Computed values

When rhombohedral SnSbSe [No. 166] is calculated with r2SCAN+rVV10, the ΔEf is -0.26 eV/atom.

We ran GW (G₀W₀@r2SCAN) on monoclinic Ni3Ca2O8 [No. 12] and found that its calculated band-gap energy is 2.00 eV.

When rhombohedral AgPt2Ba6 [No. 146] is calculated with r2SCAN (remark: metallic, and in good metals electrons carry most of the heat), the Pugh's ratio B/G is 2.00, the longitudinal acoustic velocity is 2.31 km/s, the transverse wave speed cT is 1.27 km/s, the average sound velocity is 1.41 km/s, the Debye characteristic temperature is 116 K and the glass limit of κ_lat is 0.21 W m-1 K-1.

We ran r2SCAN on monoclinic Y4N2S [No. 12] and found that its principal EFG component Vzz at the N site is 0.28 ×10²¹ V/m², its N quadrupolar asymmetry parameter ηQ is 0.55, its modulus of the nitrogen nuclear quadrupole coupling e²Qq/h is 0.137 MHz, its highest pure quadrupole resonance frequency of nitrogen is 0.122 MHz, its principal EFG component Vzz at the S site is -1.94 ×10²¹ V/m² and its S quadrupolar asymmetry parameter ηQ is 0.68.

We ran r2SCAN+U on LiNiGaF6 [P42nm] and found that its shortest Ga–F bond length is 1.89 angstrom, its shortest Li–F bond length is 2.00 angstrom and its shortest Ni–F bond length is 2.00 angstrom.

We ran r2SCAN on Zr2Ni2In [P4/mbm] and found that its ΔEf is -0.55 eV/atom.

We ran r2SCAN+rVV10 on Sr8NiPd2 [C2/m] and found that its bare plasma frequency ωpl is 1.89 eV, its rms electron group velocity at EF is 3.14 ×10⁵ m/s, its ρλ is 47.0 ×10⁻¹⁶ Ω m², its lowest plasma frequency ωp is 1.58 eV, its Drude plasma energy (maximum over directions) is 2.26 eV and its resistivity–mean free path product along the best axis is 35.8 ×10⁻¹⁶ Ω m².

When double perovskite OsNiCa2O6 is calculated with r2SCAN+U, the total DOS at the Fermi energy calculated with SOC is 0.15 per eV per atom.